DFT results

[rev-vdW-DF2] atomic H adsorbed on Al-terminated θ-CuAl2(001) precovered with 2.2 acac per nm², 1.83 nm² cell, acac: acetylacetonate (remark: this method missed its lab check on clean surfaces; the layer has a lower arrangement that the search missed): energy of formation from H2(g) = -0.29 eV
[DFT (LDA)] rutile-phase TiO2 containing 1 Y in place of Ti and 1 Cl in place of O per 8 formula units, T = 0 K, single domain, strain fixed at the zero-stress geometry, most favorable configuration found, SG Cm, ideal rutile cell axes, a ≤ b (remark: the same calculation in r2SCAN+rVV10 missed its lab check; the cell is polar, so this may be a frozen ferroelectric's response; undoped rutile TiO2 comes out much too soft): average total (electronic + ionic) dielectric constant = 58.6, static relative permittivity along the a axis = 70.0, static dielectric tensor component ε_bb = 63.4, c-axis static κ = 42.4
[hybrid DFT (HSE06)] cubic perovskite CaNiH3, geometry optimized at the r²SCAN level: areal ballistic conductance for transport normal to the (001) plane = 0.447 ×10¹⁵ S/m², areal ballistic conductance for transport normal to the (110) plane = 0.554 ×10¹⁵ S/m², areal ballistic conductance for transport normal to the (111) plane = 0.600 ×10¹⁵ S/m²
[DFT (r2SCAN)] wurtzite AlN with B on 16.7% of the cation sites, with the dopants filling whole columns along c, stress-free, Al40B8N48 cell: stiffened longitudinal acoustic velocity along c = 11.08 km/s
[r2SCAN+rVV10] fluorine adatom on a clean rhodium (111) surface, at an adsorbate coverage of 1.01 per square nanometre: surface deformation energy = 0.09 eV, ΔE_int of the deformed adsorbate and slab = -3.83 eV, E_ads,nl (nonlocal dispersion part of the adsorption energy) = -0.10 eV, change in zero-point energy upon adsorption = 0.04 eV, highest harmonic vibrational frequency of the adsorbate = 364 cm⁻¹
[hybrid DFT (HSE06)] Mn on Mo's site beside a vacancy of Te in free-standing monolayer 2H-MoTe2 (remark: may be a broken-symmetry spin state; such sites, shapes and spins missed their lab check): net spin polarization N_↑ − N_↓ in the -1 charge state = 4 Bohr magnetons
[ωB97M-V//ωB97X-D3(BJ)] dissociative electron attachment to gas-phase SiHClI yielding Cl⁻ and SiHI (remark: not checked against measurements): thermochemical threshold at 0 K = -0.35 eV
[PBEsol ΔSCF on r2SCAN+rVV10 geometries] clean, distorted cubic TaN(100) surface, surface Ta atom (bonded to 5 N, and to In of the adsorbate; 0.6 Å below the adsorbate-free surface's top heavy atom) beside reacted InMe3 (split into CH3In (on Ta) and 2 × CH3 (on Ta)), surface concentration Γ = 0.65 nm⁻² (remark: its lab check passed, but had no case like this; the thin slab distorts; the surface is metastable, as it has a lower form; the slab is probably too thin, so it may be 0.4 eV off; other products may be lower): XPS chemical shift of Ta 4f7/2 from the substrate component = -0.28 eV
[ωB97M-V/C-PCM//B3LYP-D4] the aqueous oxidation of the Si-Ge bond of SiH(OH)2-GeH3 (a cluster model of SiGe) by HO2⁻, 3 further explicit waters, etchant at 1 mol/L, an alternative to the lowest path found, multistep oxidation (remark: this method missed its lab check; ωB97M-V's barriers for Ge and SiGe are far above those from measured etch rates): largest free energy barrier at 25 °C measured from the reactants or any preceding minimum = 46.0 kJ mol⁻¹
[LAK on r2SCAN geometries] amorphous In-Ga-Zn oxide (In:Ga:Zn = 3:1:2), H atom (neighbours Zn at 1.67 Å (which has 3 O), In at 1.95 Å (5 O); nearest O at 2.77 and 2.81 Å) at an O vacancy holding one H (charge +1; as H on metal; the missing O was bonded to 2 In and 2 Zn; nearest metals Zn at 1.9 Å, In at 2.1 Å, In at 2.9 Å, Zn at 3.1 Å and Ga at 3.1 Å) (remark: such values missed their lab check, which had only other elements; a learned potential made the glass): C_Q(²H) = 0.059 MHz, EFG tensor asymmetry = 0.36
[rev-vdW-DF2] AlH2Cl adsorbed on Al-terminated RuAl(100): change in zero-point energy upon adsorption = 0.09 eV, net charge of the adsorbed species by Bader analysis = -0.43 e, adsorbate-induced work function change, one adsorbate per 1.07 nm² = 0.68 eV, highest harmonic wavenumber of the adsorbate = 1356 cm⁻¹
[HSE06-D3(BJ)//r2SCAN+rVV10] α-cristobalite SiO2(101) surface with 4.9 single silanol groups/nm², reaction O-H* + AlMe2(OiPr) → O-AlMe2* + iPrOH (first ligand exchange), A_cell = 1.63 nm² (remark: r2SCAN+rVV10 missed its lab check on barriers): transition-state energy above the adsorbed reactants = 0.26 eV, saddle-point energy relative to the reactant asymptote = -1.35 eV, ΔE‡_rev (adsorbed products → TS) = 0.82 eV, overall ΔE‡ including the desorption step (greatest rise from any state to any that follows it) = 1.31 eV
[r2SCAN+rVV10] sp²-hybridized amorphous BN, one Ne atom, lowest-energy site in one cell, centered 2.9 Å from the nearest atom of the pristine glass, shortest contact Ne–B 2.93 Å (remark: not checked against measurements; the glass is a bond-switching model; bonds of the glass change; counted from a lower form of the glass): energy of solution from the gas phase (negative if energetically favourable) = -0.17 eV, zero-point energy (ZPE) contribution to the energy of solution = 0.01 eV
[hybrid DFT (HSE06)] Fe_ad on free-standing ML 2H-MoS2 (remark: the carrier is lower when delocalised; such values missed their lab check): (1−/0) charge transition level above the VBM = 2.69 eV, (1−/0) charge transition level below the CBM = -0.47 eV, position of the 0/-1 defect transition level relative to E_vac = -3.69 eV
[DFT (PBEsol)] interstitial F at the coincidence interface of C54 TiSi2(001) with bcc Ta(110), one solute per 1.18 nm² of interface, 6:15 commensurate surface cells, twist angle 10.7°, in-plane strains of 1.6% and 0.2% in Ta, axes chosen so that a < b < c (remark: not checked against measurements; an idealized interface, with no sites tried inside the Ta): minimum segregation energy over all sites, referenced to an interstitial site in bulk TiSi2 (negative = attractive) = -1.87 eV
[r2SCAN+rVV10] freestanding WSe2 monolayer with adsorbed HCOOH, undissociated, 0.66 molecules/nm² (remark: not checked against measurements): binding energy to the surface (negative if bound) = -0.25 eV
[PBEsol on HSE06 geometries] β-trisilicon tetranitride, P_Si–H_i center, charge +1, spin 1/2, about C1 symmetry, nucleus: H with 5 N at 2.41 to 2.75 Å and 3 Si at 2.66 to 2.70 Å, part of the defect and with the most spin (remark: this charge is never the stable one): A_iso(¹H) = 1255 MHz, ¹H anisotropic hyperfine constant b (A∥ = a + 2b) = 0.95 MHz, integrated spin magnetization in the atom's Voronoi volume = 0.768 electrons
[DFT (r2SCAN)] amorphous In-Ga-Zn oxide (In:Ga:Zn = 4:2:3), O atom (bonded to 1 Ga and 2 Zn; to 1 In, 1 Ga and 2 Zn without the defect; 3.68 Å from the defect) at interstitial H (charge +1; as a hydroxyl; nearest metals Zn at 2.3 Å, Zn at 2.4 Å, Zn at 2.8 Å, In at 2.9 Å and Zn at 2.9 Å) (remark: not checked against measurements; a learned potential made the glass; without the cell's charged background, about 0.2 eV higher per unit of positive charge; with the core hole its sign may differ): O 1s binding energy shift in the initial-state approximation, relative to the O mean in the pristine film = 0.34 eV, defect-induced initial-state shift in the O 1s binding energy of the same atom = 0.43 eV
[PBEsol on r2SCAN geometries] Au on Ta's site in amorphous TaC, mean over sites (remark: not checked against measurements; a learned potential made the glass): substitutional defect formation energy (bulk Au and bulk Ta reservoirs) = 3.35 eV
[r2SCAN-D4//ωB97X-D3(BJ)] gas-phase ion-pair formation e⁻ + SiF(NMe2)3 → Si(NMe2)3⁺ + F⁻ + e⁻ (remark: not checked against measurements): thermochemical threshold at 0 K = 8.54 eV
[a collision-limit estimate on ωB97M(2)//PBE0-D3(BJ)] gas-phase reaction Ta(NtBu)(OH)3 → Ta(NtBu)(OH)2 + OH (remark: not checked against measurements): log10 k_∞ (s⁻¹), upper bound, 200 °C = -37.8, log10 k_∞ (s⁻¹), upper bound, 300 °C = -27.8, log10 k_∞ (s⁻¹), upper bound, 400 °C = -20.8
[transition-state theory on r2SCAN+rVV10] bare copper(111), reaction [C4H9S]* + Ru(EtCp)2 → EtCp* + [C4H9S]Ru(EtCp) (Ru(EtCp)2 = bis(ethylcyclopentadienyl)ruthenium) at a full inhibitor layer of butanethiol (bound by BuSH → C4H9S* + ½ H2; 6.1 per nm²), 1.48 nm² slab cell, gas phase at 10 Pa (remark: not checked against measurements; a surface atom is drawn up, over an unknown barrier; an inhibitor lifts off the surface, over an unknown barrier; from a constrained structure, not a true saddle; includes a rearrangement of the surface; the top may be a constrained point on the way into the layer; with estimated vibrations): log10(ν / s⁻¹) of the reaction out of the adsorbed state at 250 °C = 13.9, log10 of the rate constant from the adsorbed state in s⁻¹ at 250 °C = -28.8
[optB88-vdW//rev-vdW-DF2] elementary step AlFI3* → AlFI2* + I* at the Al/Ir-terminated (110) surface of IrAl (remark: the same calculation in rev-vdW-DF2 missed its lab check; a bond is so stretched that an adsorbate may be little more than its pieces; the saddle has no imaginary mode on a rigid slab; the barrier may be too low, as DFT didn't follow the whole path): energy barrier for the surface reaction from the adsorbed initial state = 0.02 eV
[r2SCAN+rVV10] single-atom Sn on a suspended graphene monolayer with a 21.8° misorientation tilt grain boundary built from pentagons and heptagons, relaxed adsorption geometry: net atomic charge of Sn from Bader analysis = 0.50 e, shortest Sn-C distance = 2.47 Å